rock salt GaN with Zn on 25% of the cation sites and Sn on 25% of the cation sites, stress-free, one quasi-random Ga24Zn12Sn12N48 cell by HSE06 on r²SCAN+rVV10 geometries (remark: this method missed its lab check) → theoretical energy gap (counting any defect levels) 1.98 eV
one B atom on free-standing monolayer h-BN with a four-atom hole (one B and its three neighbours), where it lands by HSE06-D3(BJ) on r²SCAN+rVV10 geometries (remark: bonds of the sheet break open) → net spin moment 1 μB, theoretical Γ-point band gap (68-atom sheet supercell) 2.67 eV
reactant complex of the gas-phase abstraction Mo(PhMe)2 + H → Mo(cyclo[C(CH2)CHCHCHCHCH])(PhMe) + H2, doublet by ωB97M-V//ωB97X-D3(BJ) (remark: not checked against measurements) → ΔH_298 with respect to the isolated reactants 0.1 kJ mol⁻¹
zinc-blende CdTe [F-43m], P on Te's site next to P on Te's site, charge +2, C1 symmetry, atom: the other of the defect's two P, with 1 P, 2 Cd and 1 Te as neighbours by r2SCAN meta-GGA → Einstein frequency along the stiffest axis (all other atoms fixed) 337 cm-1, Einstein wavenumber along the intermediate principal axis (all other atoms fixed) 278 cm-1, Einstein wavenumber along the softest principal axis (all other atoms fixed) 232 cm-1
amorphous ZnSnO3, reaction Zn-O + H2O → Zn-OH + H-O of one molecule with one Zn-O bond, at one 2.01 Å bond picked for a low transition state, with the attacked Zn bonded to 4 O, and the leaving O to 2 Sn and 1 Zn at angles of 98° and 132° to the bond by PBE0-D3(BJ) on r²SCAN+rVV10 geometries (remark: barely checked against measurements; a learned potential made the glass; other bonds change too; probably about 0.2 eV too low, to judge by coupled cluster on molecules; the search is unsure in glasses with a metal; includes a lasting rearrangement of the glass) → transition state energy ETS (referenced to the free gas and pristine glass) 0.04 eV
polar orthorhombic (Pca21) Hf0.5Zr0.5O2 with Sr on 6.25% of the cation sites and Nb on 12.5% of the cation sites, stress-free, one quasi-random Hf13Zr13Nb4Sr2O64 cell, single domain, axis 1 the long one and 3 along the polarization as counted from fluorite by r2SCAN meta-GGA (remark: not checked against measurements) → piezoelectric coefficient d33 -0.2 pm/V, piezoelectric coefficient d31 -7.8 pm/V, piezoelectric coefficient d32 -4.0 pm/V, piezoelectric coefficient d15 -3.9 pm/V, piezoelectric coefficient d24 13.3 pm/V, piezoelectric strain coefficient d33,f of a laterally clamped film, along c -3.33 pm/V
fluorine substituting for oxygen in amorphous indium gallium oxide with In:Ga = 3:1, charge +1, as a fluoride ion, with F bonded to In at 2.20 Å, In at 2.23 Å, In at 2.34 Å by r2SCAN meta-GGA (remark: a learned potential made the glass) → harmonic frequency of the defect's highest localized mode with the host clamped 380 cm-1, atoms-in-molecules (AIM) charge on that fluorine atom -0.80 e
the aqueous oxidation of the Si-Si bond of Si(OH)3-SiH2F (a cluster model of silicon) by HO2⁻, 3 further explicit waters, etchant at 1 mol/L, multistep oxidation by ωB97M-V/SMD//B3LYP-D4 (remark: this method missed its lab check) → in vacuo electronic energy contribution to the free energy of activation at 25 °C 41.5 kJ mol⁻¹, continuum solvation contribution to ΔG‡ at 25 °C 0.3 kJ mol⁻¹, zero-point energy contribution to the Gibbs free energy of activation at 25 °C -6.7 kJ mol⁻¹, thermal contribution to the activation enthalpy (excluding zero-point energy) at 25 °C 0.7 kJ mol⁻¹, −TΔS‡ at 25 °C -2.2 kJ mol⁻¹
InGaZnO4 (R3m) with [F_O] = 4.9×10²⁰ cm⁻³ (1% of all O sites), crystal with Ga and Zn in separate layers, periodic array of neutral dopants, site beside 1 Ga and 3 Zn, at the undoped r2SCAN lattice, site symmetry 3m, no spin-orbit coupling by r2SCAN meta-GGA (remark: not checked against measurements; another form is close in energy, and other methods may prefer it) → energy shift of the top of the valence band on doping, with the cores of the host atoms lined up -0.027 eV, valence-band-edge spectral weight after doping 92 %, proportion of the VBM wavefunction residing on F 0.1 %, doping-induced conduction band edge shift (aligned at the host cores) -0.033 eV, Bloch character retained by the conduction band edge 99 %, fluorine character of the conduction band edge 0.1 %
the gas-phase dissociative ionization e⁻ + CoCp(NCMe) → Co(NCMe) + Cp⁺ + 2 e⁻, NCMe: acetonitrile by r²SCAN-D4//ωB97X-D3(BJ) (remark: not checked against measurements; a ground state's spin is unsure) → thermodynamic energy threshold E_thr at 0 K 12.18 eV
monoclinic Ga2O3, complex of sulfur at the oxygen position and a gallium monovacancy (S_O–V_Ga), on the Ga site with 4 O neighbours at a mean 1.84 Å and the O site with 3 Ga neighbours at a mean 1.87 Å, net spin 0 μB at charge +3 and 1 μB at charge +2 by HISS (remark: it has rearranged away from the named sites; the same atoms are lower as another defect; one charge is never the lowest (negative U); the host also self-traps holes; such values missed their lab check) → emission linewidth at 0 K for hole capture by the +2 charge state 0.54 eV
product-side complex on the gas-phase ligand-exchange pathway from MoO(CH3)3Cl + Al(CH3)3 to MoO(CH3)4 + Al(CH3)2Cl, singlet by ωB97X-D3(BJ) (ωB97X-V for some structures) → entropy relative to the separated reactants at 298 K and 1 bar -189.4 J/(mol K)
reaction N2H4* → 2 NH2* on Ru(10-15) precovered with 1.2 dmpd per nm², 1.69 nm² cell, dmpd: 2,4-dimethylpentadienyl by harmonic transition-state theory on rev-vdW-DF2 (remark: this method missed its lab check on clean surfaces' barriers; any barrier to entering the layer is left out) → log10 γ (reaction probability per gas-phase collision with the surface, no blocking by the layer, 300 °C) 0.0
orthorhombic Sb2Se3, potassium at the antimony position (K_Sb), on the 4c site with 6 Se neighbours at a mean 2.95 Å by r²SCAN+rVV10 with HSE06 band edges (remark: a further charge may be stable) → upper limit of the stable charge-state range 0.00 e, lowest charge state that is stable -2 e
InGaZnO4 in the amorphous state, interstitial H (charge -1; with two electrons trapped on metals) by r2SCAN meta-GGA (remark: not checked against measurements; a learned potential made the glass; without the cell's charged background, about 0.2 eV higher per unit of positive charge; with the core hole its sign may differ; some sites may ionize in a larger cell; some sites aren't minima in HSE06; most sites include a lasting rearrangement of the glass; most sites are probably less stable than at charge +1) → O 1s core-level shift ΔEB in the initial-state approximation, averaged over O within 4 Å of the defect excluding hydroxyl groups and referenced to those atoms without the defect (mean value for 64 sites) -0.05 eV, initial-state ΔEB(O 1s) (mean for non-hydroxyl O within 4 Å of the defect, referenced to the same atoms in the defect-free cell, lowest of 64 sites) -0.40 eV, initial-state O 1s BE shift (avg. over non-OH O within 4 Å of the defect vs. same atoms without it, max. of 64 sites) 0.31 eV
amorphous Ga-Zn-O with Ga:Zn = 1:5, Zn atom (bonded to 4 O; 3.91 Å from the defect) (the higher in coupling of 2 such) at an O vacancy holding two H (charge +2; as one H on metal and a hydroxyl; the missing O was bonded to 4 Zn; nearest metals Zn at 1.9 Å, Zn at 2.0 Å, Zn at 2.4 Å, Zn at 2.7 Å and Zn at 3.5 Å) by LAK on r²SCAN geometries (remark: such values missed their lab check; a learned potential made the glass) → ⁶⁷Zn quadrupolar coupling constant C_Q 33.6 MHz
TaF/Al-terminated Al3Ta(110) with an C precoverage of 9.3 nm⁻², 1.4 nm² cell by rev-vdW-DF2 (remark: this method missed its lab check on clean surfaces; the surface itself rearranges; the layer rearranges into a lower form than its reference; an adsorbed state may be short-lived; the layer has a lower arrangement that the search missed; the search may have missed a lower arrangement of the layer; may include a further rebuilding of the surface) → energy of formation from Ta(s), HF(g) and H2(g) -2.35 eV, adsorption energy relative to that on the clean surface (positive = destabilized) -2.22 eV
a Wulff-shaped particle of zinc blende (F-43m) ZnO, with water at a chemical potential of -1.5 eV from a free molecule's energy at 0 K, from bulk and surface energies alone by r²SCAN on r²SCAN+rVV10 geometries (remark: the same calculation in r2SCAN+rVV10 missed its lab check) → equivalent sphere diameter below which it is more stable than the wurtzite (P63mc) phase (at that phase's density) 2.2 nm
adsorbate-free Pd(111), C atom (bonded to 2 H, C and S) of intact adsorbed EtSH, coverage 0.95 per nm² by PBEsol ΔSCF on r²SCAN+rVV10 geometries (remark: its lab check passed, but had no case like this) → C 1s core-level binding energy (CLBE, Fermi-level reference, aligned to one measured peak) 284.91 eV
Si0.5Ge0.5(100)-(2×1), with one H on each dimer atom, C atom (in C7H7O; bonded to H and 2 C; one of 5 alike) of reacted benzaldehyde (turned into C7H7O (with H from the slab, on Si)), coverage 0.82 per nm² by HSE06 ΔSCF on r²SCAN+rVV10 geometries (remark: not checked against measurements; one random arrangement of the alloy; other products may be lower) → core-level C 1s binding-energy shift (relative to C bonded to H and 2 C in gaseous benzaldehyde, a mean over 5 such atoms) -1.53 eV
bilayer of H-MoSeTe (Se-Mo-Te from the bottom) in AbA CaC stacking, sites lettered from the bottom, anions in capitals by optB86b-vdW (remark: not checked against measurements) → energy of the valence band top measured from the vacuum level above -4.330 eV, EC − E_vac,top -3.604 eV
MgO [Fm-3m], Li on Mg's site next to interstitial H, charge 0, Cs symmetry, local vibrational mode: the 2nd highest of 2, a bend or wag of H across its bond to O by PBEsol at r²SCAN's lattice → vibrational frequency in the harmonic approximation 1304 cm-1
a Si dangling bond (backed by two C and one N) with added F near the interface of nitrided SiO2 on 4H-SiC(11-20), 0.7 Å into the 4H-SiC from interface 1 by HSE06 hybrid DFT (remark: one site in one model; the site was built around H, so may be tight; a lower structure may be missing; not checked against measurements) → energy of the passivation reaction with atoms taken from or returned to F2 molecules, for a Fermi level in the middle of the 4H-SiC band gap (negative when exothermic) -5.80 eV, ΔE_pass for HF → 1/2 H2 passivation (exothermic < 0), EF at midgap of 4H-SiC -2.89 eV
amorphous In-Ga-Zn-O (In:Ga:Zn = 4:2:3), O atom (neighbours Ga at 1.90 Å (which has 4 O), Zn at 1.96 Å (4 O), In at 2.13 Å (5 O), Zn at 2.14 Å (4 O); 2.1 Å from the defect) at an O vacancy (charge +2; the missing O was bonded to 1 Ga and 2 Zn; nearest metals Zn at 2.0 Å, Ga at 2.1 Å, Zn at 2.3 Å, In at 3.5 Å and Ga at 3.6 Å) by r²SCAN with half a core hole (remark: such values missed their lab check; a learned potential made the glass) → ΔE_onset (O K-edge XAS, relative to the same atom without the defect) 0.92 eV, O K-edge XANES centroid shift (same atom, with defect minus without) -0.33 eV
tetragonal HfSiO4 [I41/amd], complex of lanthanum at the hafnium position and lanthanum at the hafnium position (La_Hf–La_Hf), charge -1, spin 1/2, about C2h symmetry, nucleus: O with 1 Si at 1.61 Å, 1 Hf at 2.16 Å and 1 La at 2.27 Å, 4.18 Å from the atom with the most spin, mean of 2 alike by r²SCAN on HSE06 geometries (remark: the sign means little, as η is near 1) → ¹⁷O nuclear quadrupole coupling e²Qq/h -2.38 MHz
GaN [P63mc], Co on Ga's site at the threading edge (a-type) dislocation, Burgers vector 1/3⟨11-20⟩, line along [0001], glide plane (1-100), core structure: 8 ring, one defect per 10.4 Å of line by dielectric-dependent r²SCAN hybrid on r²SCAN geometries (remark: the same calculation in r2SCAN missed its lab check in Si; the clean core has a lower form, which was corrected for) → binding energy to the dislocation in charge state -1 (positive = attractive) 0.95 eV
rhombohedral Bi3SbTe6 [R-3m], carbon interstitial (C_i), an ordered alloy by r²SCAN+rVV10 (remark: this charge state isn't settled) → d_min(C–Te), q = 0 2.08 Å
C on O's site with added H near the interface of amorphous Al2O3 on amorphous InGaZnO4, 3.5 Å into the amorphous InGaZnO4 from interface 2 by HSE06 hybrid DFT (remark: one site in one model; shallow levels aren't counted; the passivant doesn't stay bonded at the defect; includes a wider rearrangement of the stack) → stable charge state q at EF = EV (amorphous InGaZnO4) 7 e, stable defect charge for the Fermi level at the bottom of the conduction band of amorphous InGaZnO4 5 e
freestanding 6-cation-layer (100) slab cleaved from bulk C2/m β-Ga2O3, indexed on a 12.2 × 3.0 × 5.8 Å cell, 2×1 cell, bare, doped with 1 Sc for Ga per 35 Å² cell, dopants in the middle layers by LDA on r²SCAN+rVV10 geometries (remark: not checked against measurements) → solution energy (taking up bixbyite Sc2O3 and giving off β-Ga2O3) 0.337 eV per Sc, absolute change on doping in the vacuum-level difference between the two faces 0.16 eV
orthorhombic Ni2Si [Pnma], Be in solid solution, rich limits set by the pure elements or spontaneous vacancies, ignoring other compounds by optB86b-vdW on r²SCAN geometries (remark: the same calculation in r2SCAN missed its lab check) → Q (V_Ni mechanism, equilibrium, Ni-rich, from the most stable site) 4.26 eV, Si-rich equilibrium activation enthalpy of diffusion via V_Ni, with its most stable site as the zero of energy 1.35 eV
wurtzite AlN [P63mc], complex of germanium at the aluminum position and zinc at the aluminum position (Ge_Al–Zn_Al), charge +1, spin 1/2, about C1 symmetry, nucleus: N with 3 Al at 1.84 to 1.89 Å and 1 Zn at 1.96 Å, 3.29 Å from the atom with the most spin by HSE06 hybrid DFT → a_iso(¹⁴N) 2.12 MHz, ¹⁴N dipolar HFCC A_dip (A∥ = A_iso + 2A_dip) 3.28 MHz, quadrupolar coupling constant CQ for nitrogen-14 1.03 MHz, EFG asymmetry parameter η 0.42, site spin magnetisation (Voronoi-cell integration) 0.060 electrons, spin-up minus spin-down s occupation in the atom's PAW sphere 0.002 electrons
gaseous Lu(OH)3, name: trihydroxolutetium by G0W0@ωB97X-D3(BJ)//ωB97X-D3(BJ) (remark: not checked against measurements) → electron binding energy of occupied level 7, numbered downward from the highest with degenerate levels taken together 15.7 eV, electron binding energy of occupied level 8, numbered downward from the highest with degenerate levels taken together 16.6 eV, electron binding energy of occupied level 9, numbered downward from the highest with degenerate levels taken together 28.9 eV, electron binding energy of occupied level 10, numbered downward from the highest with degenerate levels taken together 29.4 eV, electron binding energy of occupied level 11, numbered downward from the highest with degenerate levels taken together 35.9 eV